Relaxed structures from a DFT study of an O vacancy near the interface of HfSiO4 on Si(001)

They can include metastable forms and reference structures, such as a clean host or a free molecule. Learned potentials proposed many of the starting structures, and made any amorphous part.

A periodic cell (H4Hf19O87Si123, charge +1, net moment 1 μB), relaxed in HSE06:
233
Lattice="10.8885 0 0 0 10.8885 0 -1.2979 0.0441 32.6726" pbc="T T T"
O 1.195 3.943 0.09
O 3.586 6.818 0.078
O 9.242 1.431 0.151
Si 0.246 5.228 0.475
Si 4.814 5.775 0.456
Si 5.63 10.259 0.482
Si 8.106 2.503 0.643
Si 7.423 8.659 0.65
Si 10.347 0.348 0.69
Si 2.551 7.93 0.734
Si 2.273 2.892 0.762
Si 9.324 4.186 1.742
Si 6.484 1.248 1.783
Si 6.443 6.876 1.806
Si 3.837 4.155 1.919
Si 3.842 9.531 1.868
Si 9.187 9.577 1.893
Si 1.038 1.411 2.048
Si 1.1 6.736 2.069
Si 7.883 5.492 3.094
Si 5.187 2.691 3.16
Si 10.553 8.179 3.23
Si 2.462 10.887 3.236
Si 7.856 0.031 3.289
Si 10.576 2.846 3.291
Si 5.121 8.151 3.291
Si 2.5 5.435 3.393
Si 6.56 4.09 4.501
Si 3.803 1.387 4.579
Si 9.223 1.43 4.606
Si 9.186 6.82 4.567
Si 1.077 9.527 4.573
Si 6.498 9.535 4.624
Si 1.075 4.103 4.685
Si 3.818 6.83 4.704
Si 10.61 0.035 5.916
Si 5.214 5.43 5.941
Si 5.141 0.025 5.958
Si 2.439 2.711 5.979
Si 7.874 2.772 5.953
Si 10.57 5.49 5.957
Si 2.418 8.2 5.987
Si 7.859 8.169 5.965
Si 1.071 1.357 7.332
Si 6.514 1.394 7.295
Si 3.818 4.095 7.293
Si 9.235 4.116 7.33
Si 1.048 6.836 7.315
Si 6.526 6.8 7.343
Si 3.785 9.562 7.339
Si 9.248 9.554 7.274
Si 7.879 0.017 8.628
Si 2.439 5.466 8.628
Si 2.426 0.016 8.709
Si -0.291 2.738 8.675
Si 5.167 2.748 8.658
Si 7.886 5.457 8.712
Si -0.297 8.204 8.657
Si 5.147 8.177 8.68
Si 3.82 1.399 10.019
Si 9.21 1.367 10.014
Si 1.101 4.111 10.004
Si 3.766 6.814 10.029
Si 9.25 6.85 10.031
Si 1.058 9.524 10.047
Si 6.538 9.548 10.015
Si 6.504 4.09 10.054
Si -0.255 5.486 11.348
Si 5.179 0.033 11.362
Si 7.843 2.696 11.402
Si 2.486 2.779 11.365
Si 5.135 5.468 11.389
Si 2.416 8.163 11.415
Si 7.883 8.19 11.399
Si -0.325 10.889 11.363
Si 1.099 1.374 12.609
Si 9.244 4.114 12.634
Si 6.491 6.835 12.737
Si 3.828 9.555 12.698
Si 6.481 1.347 12.824
Si 3.82 4.119 12.803
Si 1.064 6.799 12.804
Si 9.223 9.55 12.784
Si -0.236 2.754 13.897
Si 2.439 0.038 13.982
Si 7.855 5.409 14.006
Si -0.328 8.164 14.143
Si 5.168 8.245 14.115
Si 5.139 2.738 14.207
Si 2.464 5.473 14.181
Si 7.833 10.85 14.188
Si 9.308 1.438 15.253
Si 1.049 4.03 15.388
Si 9.086 6.813 15.417
Si 1.147 9.557 15.372
Si 3.663 1.375 15.487
Si 6.584 4.09 15.514
Si 3.86 6.872 15.517
Si 6.511 9.482 15.673
Si -0.131 0.193 16.565
Si -0.511 5.275 16.559
Si 8.324 2.977 16.705
Si 5.623 5.876 16.683
Si 2.734 8.519 16.791
Si 4.89 10.787 16.812
Si 2.001 2.437 16.852
Si 7.324 7.534 16.873
O 9.348 4.168 17.215
O 0.893 1.266 17.338
O 3.825 9.647 17.529
H 9.982 10.356 17.604
O 0.296 6.116 17.691
O 8.106 2.076 18.04
O 5.362 0.813 18.099
H 5.243 5.496 18.066
O 2.351 2.97 18.345
O 2.076 8.168 18.253
O 7.645 7.518 18.488
Hf 0.602 7.134 19.284
O 3.19 0.653 19.629
Si 4.816 1.016 19.601
Hf 8.824 1.754 19.797
O 9.948 8.531 19.754
Hf 3.215 9.415 19.824
O -0.341 0.473 19.858
Hf 1.568 2.095 19.966
O 9.788 5.818 20.028
O 4.163 7.737 20.048
O 5.11 2.469 20.218
O -0.144 3.183 20.191
O 4.341 5.059 20.229
O 1.96 6.271 20.344
Hf 8.254 7.269 20.347
O 1.297 9.27 20.283
O 7.608 0.424 20.372
Si -0.219 9.838 20.467
O 5.277 10.567 20.456
O 8.352 3.526 20.618
Si 3.539 6.386 20.72
Si 9.732 4.347 20.785
Si 4.262 3.641 21.001
O 2.722 3.182 21.07
O 7.64 8.99 21.248
Si 6.666 10.36 21.443
O 7.049 6.254 21.668
O 1.498 0.917 21.888
O 3.25 9.756 22.025
O -0.599 9.909 22.024
O -0.876 4.713 22.337
O 3.685 6.603 22.297
O 9.314 7.342 22.341
O 4.898 3.935 22.49
O 5.785 9.233 22.584
Si 2.799 0.291 22.711
O 6.94 0.531 22.682
O 3.93 1.38 22.905
O 9.382 1.596 23.127
Si 9.68 6.028 23.232
Hf 7.394 8.022 23.172
Hf 0.014 0.324 23.28
Hf 4.16 8.216 23.321
Hf 6.498 5.113 23.369
Si 7.79 1.581 23.56
O 7.061 3.031 23.567
O 5.781 7.002 23.919
O 8.261 5.87 24.04
O 2.128 8.005 24.042
O 2 10.853 24.105
Hf 4.686 2.699 24.207
O 0.054 6.223 24.19
O 7.921 9.213 24.597
Si 1.356 6.842 24.893
O -0.263 10.177 24.95
O 5.641 1.206 25.053
O 5.596 4.471 25.21
O 2.442 5.689 25.237
O 4.053 9.199 25.186
O 3.087 3.151 25.3
Hf 1.854 9.435 25.765
Hf 8.853 10.296 25.88
Si 2.557 4.39 26.2
O 0.957 7.731 26.184
Si 5.908 1.069 26.618
Si 4.573 9.246 26.725
O 7.46 0.672 26.941
O -1.062 1.161 26.914
O 1.095 4.252 26.916
O 5.677 8.131 27.099
O 1.216 10.657 27.179
O 5.104 10.694 27.167
O 5.642 2.494 27.278
Hf 5.704 4.434 27.25
O 8.958 9.091 27.39
O 3.591 4.615 27.46
O 3.167 9.099 27.496
O 7.628 4.724 27.749
Si 0.214 0.784 27.793
O 1.121 2.019 28.388
Hf 8.422 1.125 28.705
O 5.183 6.139 28.687
Si 5.801 7.639 28.667
Hf 0.603 4.102 28.76
O 9.562 3.195 28.872
Si 8.478 8.871 28.923
Si 8.647 4.59 28.994
O 7.381 7.676 29.049
O -0.579 0.291 29.148
O 3.52 0.852 29.068
O -0.919 5.591 29.067
O 7.873 10.267 29.442
O 5.256 3.804 29.549
Si 2.291 1.699 29.579
O 1.616 5.714 29.64
O 4.898 8.576 29.593
Hf 3.67 5.032 29.732
Hf 3.361 9.805 29.724
O 7.164 2.067 29.796
O -1.069 8.5 29.811
O 2.389 3.309 29.885
O 1.63 8.803 29.936
O 7.729 4.534 30.335
Si 6.547 3.395 30.445
Hf 0.183 7.007 30.428
O 1.562 0.679 30.61
Hf 0.188 10.103 30.745
O 3.959 5.374 31.611
O 3.856 10.285 31.595
O -0.944 6.098 31.737
H 6.543 8.308 31.95
O 6.114 3.189 31.974
O -1.06 10.794 32.036
O 0.411 8.431 32.058
H 1.676 2.243 32.334

A periodic cell (H4Hf19O87Si123), relaxed in HSE06:
233
Lattice="10.8885 0 0 0 10.8885 0 -1.2979 0.0441 32.6726" pbc="T T T"
O 1.194 3.958 0.09
O 3.59 6.836 0.095
O 9.247 1.437 0.16
Si 0.242 5.244 0.465
Si 4.815 5.788 0.45
Si 5.619 10.261 0.453
Si 8.108 2.508 0.641
Si 7.42 8.667 0.643
Si 10.35 0.351 0.693
Si 2.538 7.947 0.715
Si 2.271 2.905 0.762
Si 9.325 4.193 1.741
Si 6.479 1.249 1.772
Si 6.444 6.884 1.805
Si 3.838 4.166 1.916
Si 3.836 9.541 1.857
Si 9.182 9.584 1.894
Si 1.038 1.422 2.05
Si 1.098 6.748 2.061
Si 7.884 5.499 3.095
Si 2.465 0.008 3.235
Si 5.188 2.696 3.155
Si 10.551 8.185 3.23
Si 7.85 0.038 3.287
Si 10.575 2.854 3.294
Si 5.116 8.161 3.284
Si 2.498 5.446 3.389
Si 6.561 4.094 4.503
Si 3.806 1.393 4.58
Si 9.221 1.434 4.608
Si 9.188 6.824 4.571
Si 1.078 9.534 4.573
Si 6.496 9.539 4.624
Si 1.077 4.111 4.686
Si 3.818 6.837 4.703
Si 10.611 0.039 5.919
Si 5.214 5.435 5.943
Si 5.143 0.03 5.962
Si 2.442 2.717 5.982
Si 7.874 2.776 5.959
Si 10.573 5.494 5.963
Si 2.42 8.205 5.991
Si 7.859 8.174 5.967
Si 1.075 1.36 7.337
Si 6.517 1.395 7.304
Si 3.822 4.098 7.3
Si 9.239 4.118 7.337
Si 1.052 6.839 7.322
Si 6.529 6.802 7.348
Si 3.788 9.565 7.345
Si 9.251 9.555 7.28
Si 7.883 0.017 8.639
Si 2.442 5.467 8.637
Si 2.431 0.019 8.717
Si -0.285 2.741 8.684
Si 5.17 2.749 8.668
Si 7.89 5.459 8.72
Si -0.294 8.205 8.667
Si 5.152 8.179 8.689
Si 3.825 1.399 10.033
Si 9.217 1.368 10.023
Si 1.108 4.11 10.018
Si 3.772 6.814 10.039
Si 9.256 6.849 10.045
Si 6.545 9.545 10.03
Si 6.511 4.089 10.064
Si 1.064 9.525 10.057
Si 5.189 0.034 11.376
Si 7.85 2.695 11.415
Si 2.493 2.777 11.385
Si -0.251 5.481 11.364
Si 5.142 5.467 11.4
Si 2.423 8.163 11.425
Si 7.89 8.186 11.418
Si -0.317 10.891 11.374
Si 1.103 1.374 12.63
Si 9.249 4.108 12.656
Si 3.838 9.552 12.708
Si 6.493 1.347 12.843
Si 3.837 4.115 12.822
Si 1.072 6.796 12.815
Si 6.5 6.82 12.758
Si 9.235 9.553 12.797
Si -0.237 2.745 13.928
Si 2.452 0.036 13.994
Si 7.856 5.388 14.038
Si 5.179 8.238 14.126
Si 5.164 2.741 14.236
Si 2.474 5.468 14.192
Si -0.317 8.164 14.153
Si 7.85 10.853 14.21
Si 9.314 1.435 15.305
Si 1.059 4.027 15.403
Si 9.091 6.813 15.42
Si 1.166 9.55 15.381
Si 3.682 1.372 15.497
Si 3.872 6.864 15.527
Si 6.621 4.056 15.58
Si 6.527 9.475 15.68
Si -0.112 0.175 16.586
Si -0.494 5.292 16.566
Si 5.634 5.866 16.696
Si 8.372 2.948 16.827
Si 2.755 8.515 16.804
Si 4.909 10.778 16.82
Si 2.018 2.431 16.865
Si 7.335 7.526 16.89
O 9.372 4.195 17.232
O 0.92 1.252 17.335
O 3.855 9.633 17.51
H 10.017 10.316 17.616
O 0.313 6.171 17.661
O 5.379 0.789 18.112
H 5.239 5.511 18.08
O 8.241 2.065 18.163
O 2.366 2.973 18.347
O 2.097 8.176 18.258
O 7.65 7.509 18.5
Hf 0.605 7.153 19.291
O 3.18 0.643 19.616
Si 4.813 0.986 19.61
O -0.337 0.446 19.85
O 9.929 8.539 19.765
Hf 3.222 9.409 19.884
Hf 8.83 1.725 20.033
Hf 1.55 2.107 19.979
O 9.839 5.869 20.028
O 4.166 7.721 20.068
O 5.117 2.442 20.214
O -0.102 3.239 20.195
O 7.516 0.377 20.348
O 4.369 5.047 20.258
O 1.968 6.234 20.295
O 1.287 9.224 20.284
Hf 8.259 7.269 20.373
O 8.349 3.639 20.529
Si -0.216 9.828 20.481
O 5.217 10.528 20.484
Si 3.53 6.365 20.722
Si 9.746 4.386 20.761
Si 4.282 3.616 21.002
O 2.739 3.175 21.078
O 7.597 8.959 21.282
Si 6.631 10.345 21.475
O 7.094 6.192 21.682
O 1.419 0.938 21.856
O 3.183 9.746 22.038
O -0.569 9.864 22.051
O 9.341 1.614 22.235
O -0.883 4.736 22.328
O 3.605 6.588 22.299
O 9.307 7.353 22.362
O 4.943 3.862 22.495
O 5.737 9.207 22.613
Si 2.689 0.28 22.693
O 6.925 0.521 22.703
O 3.832 1.357 22.908
Hf -0.161 0.394 23.249
Si 9.684 6.039 23.24
Hf 7.346 7.964 23.198
Hf 6.626 4.955 23.349
Hf 4.15 8.165 23.345
Si 8.062 1.531 23.355
O 7.362 3.034 23.459
O 5.744 6.924 23.895
O 2.094 8.016 24.04
O 8.281 5.886 24.079
O 1.863 10.89 24.071
Hf 4.543 2.688 24.197
O 0.062 6.198 24.201
O 7.856 9.144 24.64
Si 1.337 6.862 24.904
O -0.291 10.163 24.935
O 5.551 1.272 25.058
O 5.627 4.362 25.174
O 3.975 9.246 25.173
O 2.983 3.17 25.31
O 2.444 5.73 25.268
Hf 1.753 9.481 25.71
Hf 8.798 10.4 25.743
Si 2.514 4.425 26.217
O 0.918 7.754 26.185
Si 5.859 1.105 26.607
Si 4.512 9.275 26.702
O 7.428 0.76 26.875
O 9.809 1.236 26.912
O 1.058 4.307 26.939
O 5.596 8.129 27.052
Hf 5.691 4.424 27.215
O 1.203 10.715 27.156
O 5.105 10.697 27.157
O 5.572 2.499 27.327
O 8.946 9.257 27.357
O 3.577 4.623 27.457
O 3.126 9.144 27.51
O 7.608 4.713 27.739
Si 0.188 0.825 27.775
O 1.104 2.051 28.392
Si 5.779 7.655 28.614
Hf 8.398 1.138 28.65
O 5.185 6.143 28.665
Hf 0.58 4.123 28.78
O 9.553 3.224 28.887
Si 8.458 8.937 28.857
Si 8.625 4.607 28.988
O 7.369 7.726 28.954
O -0.6 0.324 29.135
O 3.497 0.867 29.069
O -0.948 5.621 29.062
O 7.835 10.306 29.437
Si 2.271 1.719 29.578
O 5.233 3.818 29.571
O 1.594 5.74 29.65
O 4.882 8.574 29.571
Hf 3.666 5.053 29.718
Hf 3.341 9.804 29.676
O 7.168 2.099 29.773
O -1.102 8.532 29.773
O 2.378 3.33 29.891
O 1.599 8.824 29.916
O 7.707 4.567 30.331
Si 6.54 3.41 30.437
Hf 0.143 7.034 30.394
O 1.533 0.708 30.612
Hf 0.165 10.126 30.713
O 3.954 5.396 31.605
O 3.841 10.282 31.574
O -0.959 6.112 31.73
H 6.55 8.306 31.949
O 6.122 3.193 31.972
O 0.401 8.438 32.039
O -1.058 10.79 32.047
H 1.673 2.253 32.337

A periodic cell (H8Hf38O175Si246, charge +2), relaxed in HSE06:
467
Lattice="10.8885 10.8885 0 -10.8885 10.8885 0 -1.2979 0.0441 32.6726" pbc="T T T"
O 1.187 3.938 0.095
O 3.584 6.819 0.071
O 1.184 14.824 0.092
O 3.587 17.701 0.081
O -1.652 12.32 0.167
O 9.246 12.318 0.153
Si 4.814 16.655 0.447
Si 0.245 5.228 0.483
Si 4.812 5.776 0.461
Si -5.262 10.251 0.477
Si 5.624 10.257 0.48
Si 0.238 16.113 0.476
Si 7.419 8.664 0.648
Si -2.791 13.393 0.645
Si 8.104 13.39 0.63
Si 2.552 7.934 0.735
Si -3.467 8.661 0.653
Si -0.548 11.236 0.701
Si 10.348 11.238 0.703
Si 2.55 18.809 0.74
Si 2.267 2.889 0.767
Si 2.269 13.776 0.757
Si -1.573 4.187 1.735
Si -1.574 15.077 1.741
Si -4.45 6.875 1.801
Si 6.439 6.883 1.807
Si -4.409 12.137 1.781
Si 6.485 12.139 1.775
Si 3.831 4.156 1.919
Si -7.05 9.527 1.868
Si 3.843 9.529 1.873
Si -1.707 9.579 1.902
Si 9.181 9.58 1.896
Si 3.834 15.039 1.911
Si 1.036 12.3 2.049
Si 1.033 1.416 2.061
Si 1.103 6.737 2.071
Si 1.098 17.616 2.071
Si -3.009 5.495 3.097
Si -3.01 16.387 3.1
Si -0.335 8.183 3.234
Si -8.426 10.887 3.242
Si 2.463 10.888 3.24
Si -5.703 13.581 3.164
Si 5.187 13.579 3.159
Si -0.337 19.07 3.23
Si -0.32 2.856 3.296
Si -5.769 8.151 3.292
Si 5.121 8.156 3.299
Si -3.038 10.926 3.295
Si 7.852 10.925 3.29
Si -0.316 13.739 3.291
Si 2.501 5.439 3.399
Si 2.501 16.32 3.394
Si -4.331 14.983 4.503
Si 6.556 14.981 4.5
Si -1.704 6.825 4.568
Si -4.394 9.539 4.625
Si 1.076 9.533 4.577
Si 6.497 9.543 4.627
Si -7.089 12.28 4.582
Si -1.669 12.325 4.609
Si 3.802 12.28 4.579
Si 9.215 12.326 4.608
Si -1.704 17.715 4.57
Si 1.072 20.418 4.576
Si 1.071 4.112 4.689
Si 3.817 6.836 4.709
Si 1.073 14.994 4.686
Si 3.814 17.72 4.705
Si -0.278 10.931 5.921
Si 10.605 10.93 5.919
Si -5.674 16.325 5.948
Si 5.213 16.321 5.945
Si 2.437 2.72 5.984
Si -0.32 5.501 5.965
Si -3.028 8.176 5.968
Si 2.418 8.21 5.993
Si 7.86 8.179 5.97
Si -5.749 10.921 5.963
Si 5.14 10.923 5.964
Si 2.44 13.605 5.983
Si -3.016 13.67 5.96
Si 7.867 13.668 5.959
Si -0.318 16.386 5.96
Si 2.415 19.093 5.991
Si 1.065 1.366 7.332
Si -1.659 4.125 7.33
Si -4.363 6.805 7.342
Si 1.048 6.851 7.32
Si -7.108 9.569 7.34
Si -1.64 9.562 7.278
Si 3.783 9.574 7.343
Si 9.243 9.565 7.281
Si -4.376 12.292 7.298
Si 1.071 12.254 7.336
Si 6.508 12.292 7.302
Si -7.073 14.994 7.298
Si -1.655 15.017 7.333
Si 3.817 14.988 7.299
Si -4.364 17.7 7.346
Si 1.045 17.732 7.321
Si 2.437 5.48 8.636
Si -3.007 10.917 8.633
Si 7.872 10.916 8.64
Si 2.438 16.362 8.636
Si -0.297 2.749 8.679
Si -3.004 5.465 8.717
Si -5.741 8.184 8.681
Si -0.294 8.219 8.668
Si 5.147 8.192 8.688
Si -8.466 10.916 8.709
Si 2.428 10.918 8.719
Si -0.289 13.641 8.681
Si 5.163 13.645 8.672
Si -5.721 13.65 8.663
Si -3.002 16.361 8.718
Si -0.299 19.104 8.664
Si -1.683 1.38 10.021
Si 1.093 4.125 10.003
Si -7.119 6.823 10.033
Si 3.764 6.834 10.035
Si -1.634 6.857 10.029
Si -9.831 9.537 10.049
Si -4.349 9.555 10.012
Si 6.528 9.565 10.031
Si -7.074 12.302 10.013
Si -1.677 12.274 10.017
Si 3.814 12.299 10.035
Si 1.1 15.012 10.015
Si -1.645 17.759 10.038
Si -4.384 4.099 10.062
Si 1.059 9.544 10.059
Si -4.384 14.997 10.058
Si -5.71 10.937 11.349
Si -3.049 2.706 11.416
Si -5.751 5.479 11.402
Si -0.26 5.495 11.359
Si -8.467 8.179 11.416
Si -2.998 8.196 11.394
Si 2.414 8.181 11.429
Si -11.214 10.901 11.368
Si -0.322 10.917 11.375
Si 5.169 10.936 11.39
Si -3.04 13.608 11.408
Si -8.408 13.683 11.36
Si 2.482 13.68 11.386
Si -5.752 16.379 11.396
Si -0.257 16.398 11.352
Si -3.01 19.099 11.415
Si -1.645 4.12 12.647
Si -9.788 12.277 12.604
Si 1.084 12.296 12.643
Si -1.65 15.039 12.642
Si -4.373 6.835 12.738
Si -7.047 9.568 12.686
Si 3.807 9.576 12.726
Si 1.061 6.814 12.81
Si -1.661 9.562 12.773
Si -4.415 12.256 12.809
Si 6.478 12.251 12.847
Si -7.079 15.03 12.793
Si 3.825 15.016 12.819
Si 1.065 17.712 12.806
Si -4.408 17.751 12.752
Si -1.666 20.461 12.799
Si -0.236 2.753 13.905
Si -0.238 13.706 13.929
Si -3.029 5.403 14.033
Si -8.433 10.946 13.965
Si 2.41 10.948 14.021
Si -3.031 16.336 14.021
Si -0.335 8.179 14.149
Si -5.685 8.266 14.093
Si 5.152 8.267 14.141
Si 2.458 5.484 14.19
Si -3.06 10.863 14.16
Si 7.839 10.871 14.216
Si -5.761 13.649 14.189
Si 5.139 13.641 14.242
Si 2.469 16.389 14.181
Si -0.316 19.081 14.157
Si -1.627 12.368 15.218
Si -1.566 1.449 15.283
Si 1.053 4.028 15.387
Si -1.787 6.818 15.424
Si -9.713 9.588 15.365
Si 1.106 9.57 15.413
Si 1.051 14.993 15.433
Si -1.803 17.747 15.439
Si -6.981 6.886 15.476
Si 3.831 6.896 15.536
Si -7.219 12.285 15.471
Si 3.644 12.288 15.515
Si -4.34 15.015 15.495
Si -4.278 4.073 15.56
Si -4.348 9.497 15.665
Si 6.506 9.503 15.691
Si -0.19 11.143 16.537
Si -0.488 5.284 16.57
Si -10.996 11.09 16.585
Si -0.554 16.197 16.61
Si -5.252 5.884 16.684
Si -8.065 8.56 16.722
Si -2.627 13.888 16.681
Si -5.284 16.793 16.691
Si -2.525 2.964 16.786
Si 2.708 8.542 16.832
Si -5.965 10.826 16.787
Si 4.872 10.798 16.831
Si -3.545 7.539 16.874
Si -8.874 13.332 16.858
Si 1.973 13.362 16.873
Si -3.573 18.446 16.899
O -1.522 4.196 17.237
O -1.576 15.048 17.16
O 0.818 12.22 17.318
O -9.976 12.16 17.381
O -7.013 9.679 17.505
O 3.816 9.654 17.544
H -1.04 10.519 17.606
H -0.877 21.199 17.586
O 0.358 6.122 17.677
O 0.107 16.958 17.891
O -2.69 2.047 18.094
H -5.67 5.541 18.067
O -5.506 11.749 18.079
O 5.33 11.705 18.125
O -2.834 13.054 18.072
H -5.654 16.385 18.068
O -8.693 8.12 18.176
O 2.065 8.212 18.308
O -8.493 13.867 18.337
O 2.31 13.853 18.388
O -3.229 7.515 18.489
O -3.258 18.406 18.509
Hf 0.77 18.145 19.226
Hf 0.638 7.065 19.327
O -7.679 11.549 19.617
Si -6.067 11.922 19.577
Si 4.794 11.867 19.631
Hf -1.922 12.301 19.585
O 3.145 11.525 19.658
O -0.91 8.479 19.766
O -11.309 11.217 19.815
O -0.169 11.194 19.795
O -0.897 19.242 19.847
Hf -2.073 1.664 19.937
Hf -7.61 9.442 19.866
Hf 3.223 9.38 19.887
Hf -9.341 12.983 19.941
O -1.043 5.816 20.018
Hf 1.577 12.95 20.005
O -6.723 7.727 20.081
O 4.188 7.716 20.073
O -1.793 16.158 20.118
O -0.105 3.203 20.153
O -9.574 9.265 20.178
O -3.174 11.055 20.176
O -5.745 13.343 20.25
O -0.292 13.889 20.185
Hf -2.61 7.216 20.338
O 7.467 11.239 20.272
O 5.073 13.318 20.257
O -6.487 15.924 20.251
O 4.329 15.923 20.273
O 2.022 6.198 20.351
O -5.589 10.562 20.405
O 1.956 17.147 20.364
Hf -2.698 18.002 20.37
O -2.55 3.589 20.471
O 1.334 9.075 20.466
Si -0.151 9.718 20.527
O 5.191 10.499 20.471
Si -0.234 20.637 20.493
Si -1.159 4.324 20.74
Si 3.589 6.355 20.748
Si 3.538 17.261 20.755
O -8.167 14.056 21.041
Si -6.631 14.506 21.01
Si 4.251 14.501 21.04
Si -1.331 14.896 20.975
O 2.696 14.063 21.113
O -2.459 13.603 21.201
O -3.269 8.913 21.252
O 7.638 8.936 21.26
Si -4.204 10.317 21.389
Si 6.643 10.307 21.428
O -3.797 6.198 21.664
O -3.995 17.149 21.731
O -9.493 11.813 21.832
O 1.444 11.782 21.949
O -7.674 9.771 21.993
O -0.663 9.947 22.029
O -1.546 1.589 22.082
O 3.233 9.751 22.087
O -0.532 20.684 22.07
O -0.909 4.691 22.31
O -7.214 6.602 22.323
O 3.742 6.574 22.326
O -1.545 7.331 22.33
O -1.594 18.067 22.262
O -3.895 11.602 22.413
O -6.054 14.793 22.525
O 4.92 14.77 22.52
O -0.944 15.411 22.451
O 5.777 9.221 22.598
O -5.076 9.317 22.603
O 6.943 11.415 22.637
Si -8.212 11.185 22.668
Si -2.965 12.893 22.71
Si 2.76 11.164 22.762
O -7.06 12.252 22.889
O 3.881 12.262 22.925
Si 8.04 12.515 23.111
Si -1.189 6.01 23.216
Hf -3.484 7.989 23.166
Si -1.253 16.822 23.25
Hf -3.494 18.892 23.186
Hf -4.29 5.01 23.342
Hf -6.707 8.224 23.328
Hf -11.054 11.235 23.286
O -3.524 3.077 23.359
Hf 4.167 8.213 23.358
Hf -0.017 11.161 23.365
O -1.578 12.386 23.407
O -3.722 14.102 23.408
Hf -4.507 16.049 23.424
O -5.1 7 23.877
O 5.763 7.058 24.032
O -8.757 7.979 24.011
O -9.017 10.867 24.047
O -2.601 5.908 24.054
O 2.139 7.963 24.069
O -2.68 16.767 24.055
O 0.046 17.07 24.146
O 0.085 6.177 24.168
O 1.973 10.845 24.165
Hf -6.338 13.563 24.203
Hf 4.608 13.576 24.239
O 8.939 11.862 24.337
O -2.942 9.245 24.544
O 7.946 9.134 24.625
Si 1.355 17.699 24.85
Si 1.377 6.783 24.904
O -0.218 10.021 24.975
O -5.235 12.165 24.976
O 5.679 12.159 25.028
O -0.198 20.919 24.957
O -5.229 4.384 25.163
O 2.457 5.621 25.241
O -6.873 9.196 25.174
O 4.029 9.204 25.205
O -5.368 15.281 25.224
O 2.432 16.532 25.188
O 3.023 13.997 25.328
O -7.896 13.955 25.352
Hf -9.124 9.425 25.719
Hf 1.849 9.376 25.805
Hf 8.901 10.32 25.815
Hf -1.972 10.115 25.94
Si 2.53 4.343 26.237
O 0.988 7.648 26.215
Si 2.53 15.272 26.2
O 0.967 18.564 26.159
Si -4.925 11.933 26.514
Si 5.936 11.974 26.59
Si -6.348 9.266 26.713
Si 4.583 9.257 26.732
O -3.387 11.44 26.781
O 7.475 11.578 26.917
O -1.055 11.957 26.864
O 1.075 15.155 26.921
O -1.036 1.16 26.964
O 1.073 4.257 26.957
O 5.669 8.13 27.111
O -5.215 8.174 27.106
O -5.806 10.732 27.078
O 5.115 10.712 27.123
Hf -5.173 4.419 27.243
O -9.665 10.635 27.197
O 1.156 10.54 27.259
O -5.038 13.325 27.293
O 5.623 13.38 27.28
Hf -5.181 15.27 27.272
O -1.891 8.858 27.38
O 3.593 15.497 27.43
O -1.925 20.043 27.415
O -7.725 9.104 27.518
O 3.182 9.103 27.519
O -7.297 15.426 27.479
O -3.271 15.652 27.731
O -3.258 4.716 27.756
Si 0.193 11.631 27.806
Si -10.658 11.651 27.829
O 1.116 12.876 28.345
O -9.748 12.891 28.417
Hf -2.517 12.009 28.617
O -5.737 6.138 28.651
Si -5.117 7.637 28.661
Si 5.794 7.624 28.672
Hf 8.429 11.978 28.69
O -5.717 17.009 28.686
Hf 0.602 4.08 28.803
O -1.354 14.069 28.792
Hf 0.587 14.971 28.758
O -1.315 3.197 28.895
Si -2.426 8.796 28.912
Si -2.416 19.767 28.922
Si -2.235 4.587 29.003
Si -2.249 15.474 28.965
O -3.514 18.565 29.047
O -0.913 5.592 29.085
O -3.542 7.63 29.076
O -7.343 11.727 29.079
O 3.515 11.705 29.055
O -0.921 16.458 29.07
O -11.458 11.169 29.186
O -0.648 11.213 29.16
O -3.046 10.232 29.284
O 7.86 10.262 29.477
Si 2.285 12.561 29.546
O -5.614 14.657 29.526
O 5.261 14.7 29.532
O 4.881 8.548 29.607
O -6.007 8.557 29.612
Si -8.574 12.565 29.599
O 1.606 16.577 29.636
Hf 3.678 5.008 29.747
O 1.629 5.697 29.665
Hf -7.55 9.783 29.716
Hf 3.34 9.775 29.729
Hf 3.66 15.911 29.715
O -1.103 8.498 29.848
O -3.702 12.903 29.826
O 7.172 12.961 29.761
O -1.082 19.376 29.828
O -9.275 8.767 29.946
O 1.596 8.777 29.932
O -8.482 14.174 29.923
O 2.384 14.171 29.851
O -3.16 4.534 30.34
O -3.152 15.385 30.314
Si -4.337 3.387 30.426
Hf 0.194 7.006 30.433
Si -4.329 14.245 30.438
Hf 0.177 17.89 30.427
O -9.298 11.524 30.614
O 1.538 11.548 30.574
Hf 0.152 10.098 30.741
Hf -10.704 10.083 30.763
O 3.97 5.362 31.622
O -7.035 10.262 31.595
O 3.829 10.273 31.599
O 3.947 16.25 31.598
O -0.929 6.103 31.75
O -0.953 16.978 31.738
H 6.541 8.311 31.95
H -4.339 8.314 31.955
O -1.076 10.791 32.042
O -4.776 14.068 31.966
O 6.111 14.058 31.953
O 0.41 8.446 32.067
O -11.929 10.792 32.065
O 0.4 19.301 32.071
H -9.224 13.125 32.338
H 1.665 13.13 32.322
